Simulation summary

Within DFT-r2SCAN, CePrSbO2 in I4mm is found to have a Ce spin moment magnitude (with SOC, without Pr 4f moments) of 0.58 μ_B and a net spin magnetization excluding the 4f moments of praseodymium (SOC included) of 0.06 μB per formula unit.

Within r²SCAN+rVV10, Sr2Sb2Se5 in Ima2 is found to have an effective electron mass in the b direction of 0.093 m_e, an electron effective mass me* along the c direction of 0.14 m_e and an electron effective mass along a of 4.1 m_e.

Within r²SCAN+rVV10, Ni3CoSe8 in C2/m is found to have a plasma energy ħω_p of 3.16 eV, a vF,rms of 5.03 ×10⁵ m/s, a ρλ of 27.7 ×10⁻¹⁶ Ω m², a lowest free-carrier plasma energy of 2.82 eV, a plasma frequency along the direction where it is highest of 3.34 eV and an electrical resistivity times electron mean free path (ρ·λ) for transport along the best axis of 26.6 ×10⁻¹⁶ Ω m².

cesium hexatantalate in I4/m was studied in DFT-r2SCAN, where its average Cs Bader charge equals 0.87 e, its average Ta Bader charge equals 2.92 e and its average O Bader charge equals -1.29 e.

Within r²SCAN+U, CaV3O(PO4)3 in P21 is found to have an energy separation between the spin-up and spin-down valence band maxima of 2.09 eV and an energy of the other spin channel's band edge above the conduction band minimum of 1.27 eV.

CsCuO2 in Cmcm was studied in DFT-r2SCAN, where its zz component of the Cs electric-field-gradient tensor in its principal axis system equals 7.00 ×10²¹ V/m², its electric field gradient asymmetry η at the cesium nucleus equals 0.60, its unsigned quadrupole coupling constant (QCC) of Cs equals 0.580 MHz, its highest-frequency Cs NQR line equals 0.120 MHz, its zz component of the Cu electric-field-gradient tensor in its principal axis system equals -10.1 ×10²¹ V/m² and its electric field gradient asymmetry η at the copper nucleus equals 0.22.

MgPdAu in Cm was studied in DFT-r2SCAN, where its palladium 4d density of states at the Fermi energy per eV per palladium atom equals 0.13 and its gold 5d density of states at the Fermi energy per eV per gold atom equals 0.052.

Y3InO in Ama2 was studied in r²SCAN+rVV10, where its formation energy from the elements equals -1.57 eV atom⁻¹.

Within r²SCAN+rVV10, AgBiSe3 in Cmcm is found to have an ε1 at 633 nm of 9.8 and an imaginary part of the relative permittivity at 633 nm of 12.

AgGaSn in Imm2 was studied in DFT-r2SCAN, where its plasma energy ħω_p equals 5.69 eV, its vF,rms equals 9.83 ×10⁵ m/s, its ρλ equals 16.0 ×10⁻¹⁶ Ω m², its lowest free-carrier plasma energy equals 5.24 eV, its plasma frequency along the direction where it is highest equals 6.38 eV and its electrical resistivity times electron mean free path (ρ·λ) for transport along the best axis equals 13.6 ×10⁻¹⁶ Ω m².

Sc2PuCl6 in C2/m was studied in r²SCAN+rVV10, where its occupation n_3p per Cl atom equals 5.3 and its occupied Cl 3p band center relative to the valence band maximum equals -5.49 eV.

BaCuSiTe3 in Pc was studied in r²SCAN+rVV10, where its occupied Te 5s band center relative to the valence band maximum equals -10.76 eV, its occupation n_5p per Te atom equals 4.7 and its occupied Te 5p band center relative to the valence band maximum equals -2.26 eV.